DFT results

With B3LYP-D4/C-PCM with 12 explicit outer waters, we obtain for [Cr(C₃H₂O₄)(OH)(H₂O)₃] in aqueous solution (octahedral, quartet, ligand bound by 2 carboxyl O; ligand, in any protonation state: malonate) an average Cr–O(carboxyl) bond length of 1.961 Å, a mean bond length ⟨Cr–OH⟩ of 1.912 Å, a mean bond length ⟨Cr–Ow⟩ of 2.048 Å, a number of hydrogen bonds donated to outer-sphere water molecules of 7 and a number of HOH···solute hydrogen bonds from the outer waters of 6.